Calculated properties

compound; symmetry; system; method; remark; result
cubic Ge7C; P-43m; neutral vacancy on the C sublattice (VC), 32 atoms per supercell; optB88-vdW; -; density of states within about 0.4 eV of the Fermi energy 0.318 states/eV per atom
Hf4SnC2Se; P-6m2; Cl substituting for Se, 1 in 4; r²SCAN+SOC; -; density of states within about 0.4 eV of the Fermi energy 0.289 states/eV per atom
ZrTiSe2Te2; P3m1; -; HSE06+D3(BJ); -; density of states within about 0.4 eV of the Fermi energy 0.202 states/eV per atom
rhombohedral chromium titanium zirconium nitride Cr2TiZr2N5; R3m; -; PBEsol; not the ground state; "density of states within about 0.4 eV of the Fermi energy 0.339 states/eV per atom; degree of spin polarisation around E_F -15.70 %; largest local magnetic moment (spin contribution) 1.902 μ_B"
tetragonal TiCu6GeSe8; I-4m2; Se-site I (ISe) (next to 3 Cu and 1 Ti), 1 in every 16 substituted; LDA; -; density of states within about 0.4 eV of the Fermi energy 0.473 states/eV per atom
trigonal NbMo3Se6Te2; P3m1; neutral vacancy on the Se sublattice (VSe) (site 3 of 6), 36 atoms per supercell; r²SCAN+rVV10; -; density of states within about 0.4 eV of the Fermi energy 0.312 states/eV per atom
hexagonal hafnium germanide Hf5Ge3; P63/mcm; Ge-site Al (AlGe), 1 in every 12 substituted; r²SCAN+SOC; -; density of states within about 0.4 eV of the Fermi energy 0.471 states/eV per atom
hexagonal Hf-In compound Hf3In; P63/mmc; -; SCAN; -; density of states within about 0.4 eV of the Fermi energy 0.798 states/eV per atom
orthorhombic Pt-Cu compound Pt3Cu5; Cmmm; neutral Cu-on-Pt antisite defect (CuPt) (next to 8 Cu and 4 Pt), 32 atoms per supercell; r2SCAN; -; density of states within about 0.4 eV of the Fermi energy 0.584 states/eV per atom
rhombohedral Ti-Cu-In compound TiCu9In2; R-3m; -; HISS; -; density of states within about 0.4 eV of the Fermi energy 0.331 states/eV per atom
monoclinic Mg-La-Y compound MgLa2Y; C2/m; -; LDA; -; density of states within about 0.4 eV of the Fermi energy 1.199 states/eV per atom
tetragonal Pd-Au-Cu compound Pd5AuCu2; I4/mmm; Cu-site Ag (AgCu), 1 in every 8 substituted; r2SCAN; -; density of states within about 0.4 eV of the Fermi energy 0.817 states/eV per atom
CoPtNi3Al3; Pm; neutral Ni vacancy (site 1 of 3), 24-atom cell; optB88-vdW; -; density of states within about 0.4 eV of the Fermi energy 0.606 states/eV per atom
Sc7In; Fm-3m; Lu substituting for Sc (next to 2 In and 10 Sc), 1 in 28; r²SCAN-L; doubtful: the average over energy may be far from the value at the Fermi level itself, and can even change the other way; density of states within about 0.4 eV of the Fermi energy 1.527 states/eV per atom
Ta2TiO6; Cm; -; PBEsol; -; density of states within about 0.4 eV of the Fermi energy 0.317 states/eV per atom
trigonal nickel selenide NiSe; P-3m1; neutral vacancy on the Ni sublattice (VNi), 36 atoms per supercell; HSE12s; -; density of states within about 0.4 eV of the Fermi energy 0.604 states/eV per atom
orthorhombic MgAgLa4HgSn; Pmmm; -; HSE06; -; "density of states within about 0.4 eV of the Fermi energy 0.772 states/eV per atom; Hill shear modulus 20.65 GPa; polycrystalline Young's modulus (Hill) 53.87 GPa; highest phonon frequency at q = 0 for the cell used in the calculation 193.1 cm^-1; ν (Hill average) 0.305; longitudinal acoustic velocity (polycrystalline average) 3.259 km/s"
orthorhombic strontium copper oxide Sr2Cu3O5; Cmmm; Sr-site Ca (CaSr), 1 in every 8 substituted; HSE06; -; density of states within about 0.4 eV of the Fermi energy 0.209 states/eV per atom
tetragonal La-Ru-Ga compound LaRu2Ga2; I4/mmm; Ru-site Pt (PtRu), 1 in every 10 substituted; BEEF-vdW; -; density of states within about 0.4 eV of the Fermi energy 0.681 states/eV per atom
orthorhombic strontium silver copper antimonide Sr2AgCu3Sb4; C222; -; PBEsol+D3; -; density of states within about 0.4 eV of the Fermi energy 0.309 states/eV per atom
trigonal Ag-Cu-Al compound Ag2Cu5Al5; P3m1; neutral Cu-on-Al antisite defect (CuAl) (site 5 of 5), 48 atoms per supercell; r²SCAN+rVV10+SOC; -; density of states within about 0.4 eV of the Fermi energy 0.301 states/eV per atom
L10 VIr; -; vanadium-site Pd (Pd_V), 1 in every 16 substituted; PBEsol; doubtful: the average over energy may be far from the value at the Fermi level itself, and can even change the other way; density of states within about 0.4 eV of the Fermi energy 1.036 states/eV per atom
Ir3NiSi2; P-4m2; -; PBEsol; -; density of states within about 0.4 eV of the Fermi energy 0.625 states/eV per atom
monoclinic Ru-Ag-Zn compound RuAg2Zn5; C2/m; Zn-site Mg (MgZn) (next to 4 Ru and 8 Zn), 1 in every 20 substituted; r2SCAN; doubtful: the average over energy may be far from the value at the Fermi level itself, and can even change the other way; density of states within about 0.4 eV of the Fermi energy 0.357 states/eV per atom
monoclinic Ru-Pt-Ni-Al compound Ru3Pt4NiAl4; Cm; neutral Pt-on-Al antisite defect (PtAl) (next to 4 Pt and 3 Ru), 36 atoms per supercell; r2SCAN; -; density of states within about 0.4 eV of the Fermi energy 0.662 states/eV per atom
trigonal niobium sulfide NbS; P-3m1; Nb-site Au (AuNb), 1 in every 18 substituted; WC; -; density of states within about 0.4 eV of the Fermi energy 0.559 states/eV per atom
tetragonal Fe-Co-Ni compound Fe4Co3Ni9; P-4m2; -; r²SCAN+rVV10; -; "density of states within about 0.4 eV of the Fermi energy 0.580 states/eV per atom; degree of spin polarisation around E_F -51.10 %; largest local magnetic moment (spin contribution) 3.205 μ_B"
tetragonal Ca-Pd-Ag compound Ca4PdAg; P4/mmm; neutral vacancy on the Pd sublattice (VPd), 24 atoms per supercell; r2SCAN; -; density of states within about 0.4 eV of the Fermi energy 0.624 states/eV per atom
trigonal Pt-Au compound Pt3Au2; P-3m1; Au-site Cu (CuAu), 1 in every 14 substituted; HSE06; -; density of states within about 0.4 eV of the Fermi energy 0.637 states/eV per atom
tetragonal Ti-V-Co compound TiV2Co9; P4/mmm; vanadium-site Mo (Mo_V), 1 in every 8 substituted; PBEsol; -; density of states within about 0.4 eV of the Fermi energy 1.103 states/eV per atom
monoclinic MgSc2CSn; P2/m; Mg-site Zn (ZnMg), 1 in every 6 substituted; r2SCAN; -; density of states within about 0.4 eV of the Fermi energy 0.162 states/eV per atom
rhombohedral manganese cobalt aluminum germanide Mn2Co4AlGe; R-3m; Mn-site Cd (CdMn), 1 in every 8 substituted; BEEF-vdW; -; "density of states within about 0.4 eV of the Fermi energy 0.627 states/eV per atom; degree of spin polarisation around E_F 37.12 %; net spin magnetic moment per cell 32.2 μ_B; largest local magnetic moment (spin contribution) 2.922 μ_B"